First-principles data

formula, case, method, remark, decadic logarithm of the reactive sticking coefficient at 300 °C in the absence of blocking by the layer
reaction SiH3N(CH3)2* → N(CH3)2* + SiH3* on Si-terminated IrSi(011) (axes b < a < c) precovered with 3.8 N(CH3)2 per nm², 1.57 nm² cell, harmonic transition-state theory on rev-vdW-DF2, "this method missed its lab check on clean surfaces' barriers; the layer rearranges into a higher form than its reference, and a lower one may exist; any barrier to entering the layer is left out; only an estimate, as no saddle converged; may be too fast, as any rise to the separated fragments isn't counted", -4.8